According to HSE06, LaYO3 (lanthanum yttriate) [No. 11] has a calculated direct gap Eg,dir of 4.213 eV.
According to HSE06, SnMgCuAgTe4 [No. 82] (-1% uniaxial strain along [001]) has a calculated direct gap Eg,dir of 0.916 eV, a strain energy of 0.282 meV per atom and a uniaxial stress (tension positive) of -0.271 GPa.
At the r2SCAN level, GaScAl2N4 [Cm] shows a calculated direct gap Eg,dir of 2.552 eV.
According to HSE06, Ba4PBiO [No. 107] has a calculated direct gap Eg,dir of 1.151 eV and a hole effective mass mh* harmonically averaged over directions of 0.316 m_0.